Calculated properties

compound & symmetry & method & result \\
\hline
Pt3Pd3Ag3AlIn2 & #35 & DFT (PBEsol) & mass density 12.93 g/cc; average distance from each atom to its closest neighbor 2.693 Å; a 4.199 Å; b lattice parameter 12.57 Å; c 7.225 Å; average distance from the Al site to its 12 nearest neighbors 2.773 Å \\
Nb3N & #167 & DFT (r2SCAN) & mass density 8.161 g/cc; average distance from each atom to its closest neighbor 2.149 Å; a 5.256 Å; c 14.94 Å; average distance from the Nb site to its 2 nearest neighbors 2.149 Å \\
Ag4Al & #65 & DFT (r2SCAN) & mass density 8.303 g/cc; average distance from each atom to its closest neighbor 2.626 Å; a 4.346 Å; b lattice parameter 9.595 Å; c 4.398 Å; average distance from the Ag site to its 11 nearest neighbors 2.916 Å \\
Sc3InYN5 & #160 & DFT (r2SCAN) & mass density 5.531 g/cc; average distance from each atom to its closest neighbor 2.287 Å; a 3.271 Å; c 39.73 Å; average distance from the Y site to its 6 nearest neighbors 2.380 Å \\
ZrPd2Zn & #194 & DFT (r2SCAN) & mass density 9.055 g/cc; average distance from each atom to its closest neighbor 2.644 Å; a 4.278 Å; c 8.549 Å; average distance from the Zn site to its 6 nearest neighbors 2.581 Å \\
Cu3Au2Sn & #12 & DFT (PBEsol) & mass density 12.80 g/cc; average distance from each atom to its closest neighbor 2.607 Å; a 8.967 Å; b lattice parameter 3.405 Å; c 6.364 Å; angle between the a and c axes of the conventional cell 110.1 degrees \\
LiLu2NbO6 & #146 & DFT (r2SCAN) & mass density 7.172 g/cc; average distance from each atom to its closest neighbor 2.005 Å; a 5.444 Å; c 14.77 Å; average distance from the Lu site to its 6 nearest neighbors 2.226 Å \\
Ni6In5Sn & #155 & DFT (r2SCAN) & mass density 8.379 g/cc; average distance from each atom to its closest neighbor 2.559 Å; a 6.884 Å; c 15.14 Å; average distance from Sn to its 6 nearest neighbors 2.583 Å; average distance from In to its 6 nearest neighbors 2.626 Å \\
CaNbO3 & #167 & DFT (r2SCAN) & mass density 4.851 g/cc; average distance from each atom to its closest neighbor 2.096 Å; a 5.626 Å; c 13.56 Å; average distance from the Ca site to its 12 nearest neighbors 2.815 Å \\
Ni3RhSi8 & Pm-3m & DFT (r2SCAN) & mass density 5.189 g/cc; average distance from each atom to its closest neighbor 2.345 Å; a 5.442 Å; average distance from Ni to its 8 nearest neighbors 2.339 Å; average distance from Rh to its 8 nearest neighbors 2.410 Å \\
Cs2CdGeS4 & #82 & DFT (r2SCAN) & mass density 3.903 g/cc; average distance from each atom to its closest neighbor 2.595 Å; a 7.513 Å; c 8.728 Å; first-shell ⟨d⟩ at the Cs site 3.603 Å \\
Hf3VN & Pm-3m & DFT (r2SCAN) & mass density 11.77 g/cc; average distance from each atom to its closest neighbor 2.378 Å; a 4.392 Å; average distance from the V site to its 12 nearest neighbors 3.105 Å \\